Computed values

## SrFeGe (space group P4/nmm)
AM05 results
remark: not the ground state
computed energy band gap: 0.00 eV

## GaAl₂BP₄ (space group R3m), ε_biax = +2.4% in the (0001) plane
rev-vdW-DF2 results
computed energy band gap: 0.80 eV

## CdTlAsSe (space group R3m)
PBE0 results
computed energy band gap: 0.36 eV

## Cd₂I₃Cl₃ (space group C2), ε_biax = +3% in the (001) plane
hybrid DFT (HSE06) results
computed energy band gap: 3.39 eV